Task: estimate the r²SCAN result for Cr segregated at the Σ9 (114)[1-10] symmetric tilt grain boundary in bcc Mo (substitutional at the most open Mo site, one solute per 0.84 nm²) (remark: this method missed its lab check).
Answer: segregation energy from a substitutional site in bulk Mo (negative if bound) -0.22 eV

Task: estimate the RPBE//rev-vdW-DF2 result for the dissociation of adsorbed SiI2 into adsorbed SiI and I on the Co/Si-terminated CoSi2(110) surface (remark: an adsorbate has partly split).
Answer: activation barrier from the adsorbed reactant 0.20 eV

Task: estimate the optB88-vdW//rev-vdW-DF2 result for the reaction Ni(Me-amd)* → Ni* + Me-amd* on Al-terminated NiAl(100) (Me-amd: N,N'-dimethylacetamidinate) (remark: the same calculation in rev-vdW-DF2 missed its lab check; an earlier saddle may be higher).
Answer: activation barrier from the adsorbed reactant 0.60 eV

Task: estimate the HSE06 result for indium-site tantalum in ZB InP (lowest-energy configuration for each charge state).
Answer: isotropic principal value of the elastic dipole (positive if it expands the crystal) (charge 0) -1.9 eV

Q: What does r2SCAN ΔSCF on r2SCAN+rVV10 geometries give for an N atom (bonded to 2 C and In; accepting an H bond from O) of intact adsorbed In(NMe2)3 on amorphous InGaZnO4 with 6.9 OH groups/nm² (surface coverage 0.86 nm⁻²) (remark: its lab check passed, but had no case like this; one small patch, and a learned potential made the glass; the surface is metastable, as it has a lower form)?
A: The core-level N 1s binding energy (from the vacuum level of the adsorbate-free surface, calibrated to one measured line) is 403.50 eV.

Task: estimate the PBE0-D3(BJ)/SMD//B3LYP-D4 result for borosilicate glass B-O scission by HF (aqueous, cluster model B(OH)2-OSi(OH)3) (associative pathway, 6 additional explicit waters, etchant concentration 1 mol/L) (remark: this method missed its lab check).
Answer: Gibbs energy of the reactant complex relative to the separated reactants (25 °C) 4.5 kJ/mol, Gibbs energy of the first transition state relative to the separated reactants (B-F forms and H transfer, 25 °C) 43.5 kJ/mol, Gibbs energy of the first intermediate relative to the separated reactants (adduct, 25 °C) 11.3 kJ/mol, Gibbs energy of the second transition state relative to the separated reactants (H transfer, 25 °C) 27.9 kJ/mol, Gibbs energy of the second intermediate relative to the separated reactants (adduct, 25 °C) 27.4 kJ/mol and Gibbs energy of the third transition state relative to the separated reactants (B-O breaks, 25 °C) 37.5 kJ/mol

Task: estimate the HSE06 result for missing O atom with H added, near the boundary of amorphous HfO2 on amorphous Al2O3 (5.5 Å from interface 1 on the amorphous HfO2 side) (remark: one site in one model; includes a wider rearrangement of the stack; not checked against measurements).
Answer: binding energy (positive if bound) relative to interstitial H 5.8 Å into the amorphous HfO2 (Fermi level at the CBM of amorphous HfO2) -0.72 eV

Q: What does RPBE on r2SCAN geometries give for osmium diffusion via vacancies in cubic AuAl2 (Fm-3m, No. 225) (Al-site substitutional–vacancy pair, vacancy also on the Al site) (remark: not checked against measurements; activation energies built on it missed their lab check)?
A: The migration barrier (in all three dimensions) is 2.46 eV and the top of the highest hop in which the guest moves (above the lowest guest-vacancy pair) is 2.46 eV.